| Compound | Space group | Case | Method | Remark | Result |
|---|---|---|---|---|---|
| hexagonal La2O3 | P-3m1 | Ti on La's site, charge 0, spin 1/2, about Cs symmetry, nucleus: Ti with 4 O at 1.91 to 2.03 Å, part of the defect and with the most spin | r2SCAN on HSE06 geometries | transition-metal guests' couplings missed their lab check; much of the isotropic part may be the PAW potential's error; the orbital term is left out, and may be large; in a test radical the isotropic part was over 25% off the all-electron value | isotropic hyperfine parameter a for ⁴⁷Ti 25.4 MHz |
| reaction 4/5 Ti5Si3(s) + TiCl4(g) → 3/5 Ti5Si4(s) + 2 TiCl2(s) | - | - | r2SCAN+rVV10//rev-vdW-DF2 | this method missed its lab check, putting depositions too far uphill | ΔE_el for the reaction -1.61 eV; ΔG_rxn (200 °C, each gas at 1 bar) -0.40 eV; ΔG_rxn (300 °C, each gas at 1 bar) -0.16 eV; ΔG_rxn (400 °C, each gas at 1 bar) 0.07 eV |
| Ti_W at the coincidence interface of tetragonal WSi2(110) with 3C-SiC(111) terminated by Si | - | interfacial solute density of one atom per 0.71 nm², 4:9 surface cells in coincidence at 0.2°, SiC side strained by -1.7% and -2.5% | RPBE | not checked against measurements; an idealized interface, with no sites tried inside the SiC | E_seg at the most stable segregation site, relative to a substitutional site in bulk WSi2 (negative if bound) -0.22 eV |
| Pt | No. 225 | Co on Pt's site at the coherent twin boundary on (111) | r²SCAN | an electronic state is unsure | magnetic moment of Co at the site nearest the fault plane 2.34 μB; magnetic moment of the cobalt atom at a site remote from the fault plane 2.30 μB |
| Br elimination from adsorbed TaBr5 to adsorbed TaBr4 on Si-terminated TaSi2(10-12) already carrying 6.5 Br/nm² | - | surface cell area 1.53 nm² | rev-vdW-DF2 | this method missed its lab check on clean surfaces' barriers; only an estimate, as no saddle converged | energy barrier for the surface reaction from the adsorbed initial state 1.44 eV; energy of the activated complex relative to the reactant in the gas phase 0.96 eV |
| (-111) surface of monoclinic HfO2, originally clean, then F-substituted (O replaced by 2 F, 5.3 per nm²) | - | recoil ejection of HfF4 from the surface, 15.76 eV recoil along the outward surface normal applied to HfF4 as a unit, bridging ligands included, 3 Hf-O, 1 Hf-F and 4 F-Hf surface bonds, Hf 1.86 Å beneath the topmost atom, 1.31 nm² supercell, T = 0 K, single MD trajectory | r2SCAN molecular dynamics | may be off, as the trajectory didn't conserve energy well | rise in potential energy 15.62 fs into the simulation 1.87 eV; rise in potential energy 34.13 fs into the simulation 3.51 eV; rise in potential energy 52.71 fs into the simulation 5.46 eV; rise in potential energy 76.64 fs into the simulation 8.59 eV; rise in potential energy 103.64 fs into the simulation 9.24 eV; rise in potential energy 133.47 fs into the simulation 9.69 eV |
| RhCl(CO)2* → RhCl(CO)* + CO* on Rh(211) precovered with 11.2 H atoms/nm² | - | surface cell area 1.07 nm² | harmonic transition-state theory on r2SCAN+rVV10//rev-vdW-DF2 | the same calculation in rev-vdW-DF2 missed its lab check on clean surfaces' barriers; the barrier may be too high, as the path starts above the reactants' lowest state; any barrier to entering the layer is left out; the slab's lower magnetic state isn't used; may be too fast, as any rise to the separated fragments isn't counted | log10 of the reactive uptake coefficient at 300 °C, excluding site blocking by the layer 0.0 |
| substitutional Sc on one Si site 4.4 Å below the Si-terminated (112) surface of tetragonal MoSi2 | - | - | rev-vdW-DF2 | this method missed its lab check on pure metals | substitution energy of Sc for Si relative to bulk Sc and bulk Si 0.79 eV |
| Ga2O3 (amorphous) | - | O atom (bonded to 3 Ga; 2.58 Å from the defect) at an O vacancy holding two H (charge 0; as two H on metals; the missing O was bonded to 3 Ga; nearest metals Ga at 1.6 Å, Ga at 2.0 Å, Ga at 2.1 Å, Ga at 3.0 Å and Ga at 3.6 Å) | HSE06 on r2SCAN geometries | such values missed their lab check; a learned potential made the glass | ¹⁷O quadrupole coupling constant (C_Q) 5.59 MHz |
| cubic GaP | - | Ca-on-Ga substitution (Ca_Ga) | r²SCAN | this charge state isn't settled | QTAIM charge of the Ca atom with the defect in the +1 charge state 1.42 e |
| the reaction Ni(CH2CHCH)* → Ni* + CH2CHCH* on Al-terminated NiAl(100) | - | - | r2SCAN+rVV10//rev-vdW-DF2 | this method puts whole depositions too far uphill | reaction energy with each species adsorbed separately 0.32 eV |
| initially clean, siloxane-terminated α-quartz SiO2(0001) with 1.4 O/nm² replaced by F (2 F per O) | - | removal of one surface atom as SiF4(g), 1.44 nm² surface cell | r2SCAN+rVV10 | not checked against measurements; an upper bound | lowest removal energy found among the sites, with any ligands supplied by the surface 6.44 eV |
| CN adsorbed on Al/Ir-terminated IrAl(110) precovered with 15.6 Al per nm² | - | 1.02 nm² cell | RPBE//rev-vdW-DF2 | the same calculation in rev-vdW-DF2 missed its lab check on clean surfaces; the surface itself rearranges | ΔE_form with CH4, NH3 and H2 gases as the energy reference 2.69 eV; coverage-induced change in adsorption energy from the clean surface (positive if weaker) 0.06 eV |
| NiSi | No. 62 | N-N pair (N off-centre on a vacant Ni site), MnP-type structure, 96-site supercell, pair separation 3.08 Å, lattice-site separation 3.34 Å, 1 common host neighbor, each N coordinated to 3 Si and 1 Ni | r²SCAN | - | change in relaxation volume upon pair formation 1.7 Å^3; max. displacement of a matrix atom 0.46 Å; partial charge on nitrogen from Bader analysis -2.17 e; shortest N-Si interatomic distance 1.80 Å; displacement of N from the ideal lattice site 1.04 Å |
| diamond-cubic Ge | No. 227 | N-O pair (N_Ge–O_i), total magnetic moment 1 μB for q = 0 and 0 μB for q = -1 | HSE | from an extrapolated curve; such barriers missed their lab check, and real ones can be far lower | classical activation energy for electron capture at charge 0, from the CC diagram 0.02 eV; Marcus activation energy for electron capture by the defect in charge state 0 0.01 eV; classical hole capture barrier at charge -1 from the configuration coordinate diagram 0.00 eV; non-radiative hole-capture barrier by Marcus theory, starting from charge state -1 0.00 eV |
| aqueous cleavage of the Ge-Ge bond of Ge(OGeH3)2(GeH3)-GeH3 (a cluster model of germanium under its native oxide) by F⁻ | - | reactants plus 3 explicit H2O, etchant conc. 1 M, direct non-adduct route | ωB97M-V/SMD//B3LYP-D4 | this method missed its lab check; no saddle was found, so a constrained structure stands in for it; in ωB97M-V/SMD it lies below a neighboring minimum, so is no barrier from that side | ΔG of TS2 vs. separated reactants (Ge–O formation, 25 °C) 105.6 kJ mol⁻¹ |